Calculated properties

PBEsol on r2SCAN+rVV10 geometries run on free-standing (011) slab of polar orthorhombic (Pca21) HfO2 with 8 cation layers, c is the polar axis, O adatoms bound as peroxide, 1 per 37 Å² on each surface (remark: not checked against measurements) finished: relative energy of the parent bulk polymorph, referenced to bulk monoclinic P21/c = 60.0 meV per cation
LDA on r2SCAN+rVV10 geometries run on free-standing (111) slab of polar orthorhombic (Pca21) Hf0.5Zr0.5O2 with 5 cation layers, c is the polar axis, cation planes alternate between Hf and Zr, top and bottom surfaces each carry 1 excess O as peroxide per cell (45 Å²) (remark: not checked against measurements) finished: relative energy of the parent bulk polymorph, referenced to bulk monoclinic P21/c = 43.3 meV per cation, vacuum level (VL) offset of the +P face with respect to the −P face = -1.73 eV
LDA on r2SCAN+rVV10 geometries run on a free-standing (011) film of 8 cation layers cut from polar orthorhombic (Pca21) ZrO2, polar axis c, with 1 × (O²⁻ added on the positive face and O²⁻ taken off on the negative face) per 38 Å² cell (remark: not checked against measurements) finished: relative energy of the parent bulk polymorph, referenced to bulk monoclinic P21/c = 40.1 meV per cation